First-principles data

We ran r2SCAN+rVV10 on Cs$_{2}$NbCl$_{4}$F$_{2}$ in C2/m and found that its electron effective mass is 24.00 m0.
We ran r2SCAN+rVV10 on CsTmSnCl$_{6}$ in P312 and found that its electron effective mass is 2.70 m0.
We ran r2SCAN+rVV10 on SrSnSe$_{2}$ in P2$_{1}$/m and found that its electron effective mass is 0.28 m0.
When Ce$_{6}$CdSi$_{2}$S$_{14}$ in P3 is calculated with r2SCAN meta-GGA, the electron effective mass is 28.00 m0.
We ran r2SCAN+rVV10 on RbNa2GaI4 in P2/m and found that its electron effective mass is 0.56 m0.
When C$_{16}$H$_{18}$Br$_{2}$N$_{2}$NiO$_{2}$S$_{4}$ in P-1 is calculated with r2SCAN+rVV10, the electron effective mass is 7.00 m0.
When KBa2Cr2F11 in I4/mmm is calculated with r2SCAN+U, the electron effective mass is 5.10 m0.
We ran r2SCAN+rVV10 on K$_{2}$MnHf$_{3}$S$_{8}$ in R3m and found that its electron effective mass is 0.96 m0.